Computed values

1. Tl2CdMnCl6 (thallium cadmium manganese chloride) (R-3, #148): r2SCAN+U+rVV10 shifted to the HSE06 gap direct absorption edge (α = 1 μm⁻¹) 4.67 eV, calculated absorption onset relative to the band gap 0.89 eV, direct absorption edge (α = 10 μm⁻¹) 5.14 eV, linear absorption coefficient (direct transitions, 589 nm) 0.00 per μm, theoretical maximum power conversion efficiency of a 0.5 μm thick solar cell from direct absorption 0.0 %
2. Sc2RhIrAl4 (Amm2): DFT-r2SCAN R(450 nm) 45 %, R(550 nm) 51 %, R(633 nm) 57 %, R(650 nm) 57 %